Computed values

r²SCAN+rVV10 gives wurtzite Al0.75Sc0.25N doped with O (6.25% of anion sites), charge-compensated by cation vacancies (2.08% of cation sites) ((0001) film at -2% biaxial strain, one quasi-random Al35Sc12N45O3 cell) a mean qB(Al) of 2.50 e, a mean qB(Sc) of 1.89 e, a mean qB(N) of -2.34 e and a mean qB(O) of -1.59 e.
r²SCAN+rVV10 gives layered hexagonal (held flat) Al0.75Sc0.25N with Zr on 6.25% of the cation sites and compensating vacancies on 2.08% of the cation sites (stress-free, one quasi-random Al32Sc12Zr3N48 cell) a mean qB(Al) of 2.51 e, a mean qB(Sc) of 1.88 e, a mean qB(Zr) of 2.31 e and a mean qB(N) of -2.29 e.
r²SCAN+rVV10 predicts that zinc blende Al0.75Sc0.25N with La on 16.7% of the cation sites (stress-free, one quasi-random Al28Sc12La8N48 cell) has a mean qB(Al) of 2.47 e, a mean qB(Sc) of 1.85 e, a mean qB(La) of 1.78 e and a mean qB(N) of -2.20 e.
r²SCAN+rVV10 gives planar-constrained hexagonal h-AlN with 16.7% of the cations replaced by Li and 16.7% by V (stress-free, one quasi-random Al32Li8V8N48 cell) (remark: an electronic state is unsure) a mean qB(Al) of 2.52 e, a mean qB(Li) of 0.87 e, a mean qB(V) of 1.98 e and a mean qB(N) of -2.16 e.
r²SCAN+rVV10 gives Hf/C co-substituted wurtzite AlN (2.08% of cation sites Hf, 2.08% of anion sites C) (stress-free, one quasi-random Al47HfCN47 cell) a mean qB(Al) of 2.50 e, a mean qB(Hf) of 2.36 e, a mean qB(N) of -2.48 e and a mean qB(C) of -3.04 e.
r²SCAN+rVV10 predicts that layered hexagonal (held flat) Al0.67Sc0.33N with B on 16.7% of the cation sites (clamped to the wurtzite phase's (0001) plane at -2% biaxial strain, one quasi-random Al24Sc16B8N48 cell) has a mean qB(Al) of 2.50 e, a mean qB(Sc) of 1.87 e, a mean qB(B) of 2.25 e and a mean qB(N) of -2.25 e.
r²SCAN+rVV10 predicts that polar orthorhombic (Pca21) HfO2 with Al on 12.5% of the cation sites and Ta on 12.5% of the cation sites (stress-free, one quasi-random Hf24Al4Ta4O64 cell) has a mean qB(Al) of 2.60 e, a mean qB(Hf) of 2.73 e, a mean qB(Ta) of 3.03 e and a mean qB(O) of -1.38 e.
r²SCAN+rVV10 predicts that lutetium-doped wurtzite Al0.75Sc0.25N (4.17% of cation sites) (stress-free, one quasi-random Al34Sc12Lu2N48 cell) has a mean qB(Al) of 2.49 e, a mean qB(Sc) of 1.88 e, a mean qB(Lu) of 1.93 e and a mean qB(N) of -2.32 e.
r²SCAN+rVV10 gives wurtzite AlN alloyed with La at 8.33% of cation sites, where La-containing and La-free basal cation planes alternate (stress-free, Al44La4N48 cell) a mean qB(Al) of 2.49 e, a mean qB(La) of 1.81 e and a mean qB(N) of -2.43 e.
r²SCAN+rVV10 predicts that Zr-doped zinc-blende Al0.75Sc0.25N (18.8% of cation sites) with 6.25% compensating cation vacancies (stress-free, one quasi-random Al24Sc12Zr9N48 cell) has a mean qB(Al) of 2.48 e, a mean qB(Sc) of 1.88 e, a mean qB(Zr) of 2.25 e and a mean qB(N) of -2.13 e.
r²SCAN+rVV10 predicts that indium-doped wurtzite AlN (33.3% of cation sites) ((0001) film at -3% biaxial strain, one quasi-random Al32In16N48 cell) has a mean qB(Al) of 2.50 e, a mean qB(In) of 1.55 e and a mean qB(N) of -2.18 e.
r²SCAN+rVV10 predicts that rock-salt Al0.67Sc0.33N with 18.8% of the cations replaced by Mg and 6.25% of the N atoms removed for charge neutrality (stress-free, one quasi-random Al23Sc16Mg9N45 cell) has a mean qB(Al) of 2.50 e, a mean qB(Sc) of 1.87 e, a mean qB(Mg) of 1.70 e and a mean qB(N) of -2.28 e.
r²SCAN+rVV10 gives layered hexagonal (held flat) AlN with Ca on 8.33% of the cation sites and Zr on 8.33% of the cation sites (stress-free, one quasi-random Al40Ca4Zr4N48 cell) a mean qB(Al) of 2.51 e, a mean qB(Ca) of 1.39 e, a mean qB(Zr) of 2.32 e and a mean qB(N) of -2.40 e.
r²SCAN+rVV10 gives sphalerite-type AlN with Sc occupying 27.1% of the cation sublattice (stress-free, one quasi-random Al35Sc13N48 cell) a mean qB(Al) of 2.48 e, a mean qB(Sc) of 1.86 e and a mean qB(N) of -2.32 e.
r²SCAN+rVV10 gives wurtzite AlN with Si on 4.17% of the cation sites and C on 4.17% of the anion sites (stress-free, one quasi-random Al46Si2C2N46 cell) a mean qB(Al) of 2.50 e, a mean qB(Si) of 3.09 e, a mean qB(N) of -2.50 e and a mean qB(C) of -3.05 e.
r²SCAN+rVV10 gives La-doped layered hexagonal Al0.75Sc0.25N (4.17% of cation sites, layers held flat) (stress-free, one quasi-random Al34Sc12La2N48 cell) a mean qB(Al) of 2.50 e, a mean qB(Sc) of 1.89 e, a mean qB(La) of 1.78 e and a mean qB(N) of -2.32 e.
r²SCAN+rVV10 gives antipolar orthorhombic (Pbca) ZrO2 co-doped with 12.5 cat.% Al and 12.5 cat.% Ta (stress-free, one quasi-random Zr24Al4Ta4O64 cell) a mean qB(Al) of 2.60 e, a mean qB(Zr) of 2.69 e, a mean qB(Ta) of 3.03 e and a mean qB(O) of -1.36 e.
r²SCAN+rVV10 predicts that zinc blende AlN (stress-free) has a mean qB(Al) of 2.49 e and a mean qB(N) of -2.49 e.
r²SCAN+rVV10 predicts that lutetium-doped wurtzite AlN (16.7% of cation sites) ((0001) film at -2% biaxial strain, one quasi-random Al40Lu8N48 cell) has a mean qB(Al) of 2.50 e, a mean qB(Lu) of 1.92 e and a mean qB(N) of -2.40 e.
r²SCAN+rVV10 gives sphalerite-type AlN with La occupying 25% of the cation sublattice (stress-free, one quasi-random Al36La12N48 cell) a mean qB(Al) of 2.47 e, a mean qB(La) of 1.78 e and a mean qB(N) of -2.30 e.
r²SCAN+rVV10 predicts that Lu-doped layered hexagonal AlN (8.33% of cation sites, layers held flat) (clamped to the wurtzite phase's (0001) plane at 0% biaxial strain, one quasi-random Al44Lu4N48 cell) has a mean qB(Al) of 2.52 e, a mean qB(Lu) of 1.89 e and a mean qB(N) of -2.47 e.
r²SCAN+rVV10 predicts that wurtzite AlN with 8.33% Ca and 4.17% Ta on the cation sublattice (stress-free, one quasi-random Al42Ca4Ta2N48 cell) has a mean qB(Al) of 2.49 e, a mean qB(Ca) of 1.43 e, a mean qB(Ta) of 2.50 e and a mean qB(N) of -2.41 e.
r²SCAN+rVV10 predicts that wurtzite AlN with Zn on 37.5% of the cation sites and Mo on 12.5% of the cation sites (stress-free, one quasi-random Al24Zn18Mo6N48 cell) (remark: only r2SCAN+rVV10 found the lowest electronic state; an electronic state is unsure) has a mean qB(Al) of 2.50 e, a mean qB(Zn) of 1.11 e, a mean qB(Mo) of 2.20 e and a mean qB(N) of -1.94 e.
r²SCAN+rVV10 predicts that wurtzite AlN with 16.7% Mg and 8.33% Ta on the cation sublattice ((0001) film at +3% biaxial strain, one quasi-random Al36Mg8Ta4N48 cell) has a mean qB(Al) of 2.49 e, a mean qB(Mg) of 1.70 e, a mean qB(Ta) of 2.52 e and a mean qB(N) of -2.36 e.